DFT results

complex formation in water (H2P2O7²⁻ + [In(H2O)6]³⁺ ⇌ [In(H2P2O7)(H2O)5]⁺ + H2O), ligand, in any protonation state: pyrophosphate / r²SCAN-D4/SMD//B3LYP-D4 with 12 explicit outer waters (remark: the same calculation in ωB97M-V/SMD missed its lab check; the method's mean absolute error on like measurements is 1.9 log units) / lg K for complex formation at 25 °C 4.7
Sc-substituted wurtzite AlN (33.3% cation-site substitution), (0001) film, equibiaxial strain -2%, one SQS realization, cell contents Al32Sc16N48 / GGA-PBEsol (remark: not checked against measurements) / cell parameter a 3.203 Å / lattice constant c 5.105 Å
ZnO(0001) (wurtzite, hydroxylated, bridging OH 5.6/nm²), band of the bend of OH bonded to three Zn (the lower in wavenumber of 2 such; one mode per cell) at the reacting site before the step O-H* + SiMe3(NMe2) → O-SiMe3* + HNMe2, cell covering 1.1 square nanometres / rev-vdW-DF2 (remark: such values missed their lab check in r2SCAN+rVV10; the slab has an unscreened polarization field; less sure, as it couples to atoms that were held) / harmonic vibrational frequency 432 1/cm
single gas-phase pair of neutral Rb and Pb atoms, lowest state found, positive when the dipole vector (− to +) points toward Pb / scalar-relativistic r²SCAN / μ at 0.35 Å separation -1.96 D / μ at 0.4 Å separation -2.75 D / μ at 0.45 Å separation -0.46 D / μ at 0.5 Å separation -1.01 D / μ at 0.6 Å separation -1.37 D / μ at 0.7 Å separation -5.40 D
surface reaction cyclo[CCHCHCHCH](ads) → cyclo[CCCHCHCH](ads) + H(ads) on Mo(110) / rev-vdW-DF2 / carbon-hydrogen distance in the activated complex (bond being broken) 1.61 Å / magnitude of the imaginary frequency at the transition state in the rigid-slab approximation 1031 1/cm / net adsorbate charge at the transition state from Bader analysis -1.29 e / change in forward activation energy on including zero-point energy -0.15 eV
Er-doped layered hexagonal GaN (41.7% of cation sites, layers held flat), 0 GPa, Ga28Er20N48 quasirandom supercell, single configuration / r²SCAN+rVV10 / average volume per cation 26.69 Å³ / lattice constant ratio (c/a) 1.320
wurtzite GaN (P63mc), Sb on N's site, net spin 2 μB at charge +2 and 1 μB at charge +1 / HSE (remark: the spin is unsure; such energies were too low in their lab check) / classical (Franck-Condon) emission energy for radiative electron capture at charge +2 2.15 eV / vertical photoionisation energy for electron release from charge state +1 3.13 eV / E_em for hole capture at q = +1 (vertical, if radiative) 0.08 eV / E_opt (vertical), hole photoionization to the valence band from charge +2 1.07 eV
alpha-quartz SiO2, pair made of an arsenic atom occupying a silicon lattice site and an oxygen self-interstitial, charge 0, spin 1/2, about C1 symmetry, nucleus: Si with 4 O at 1.61 to 1.62 Å, 2.98 Å from the atom with the most spin / HSE / site spin magnetisation (Voronoi-cell integration) -0.003 electrons / l = 0 projected spin population in the atom's PAW sphere -0.001 electrons / net p-electron spin within the atom's projector augmented-wave sphere -0.002 electrons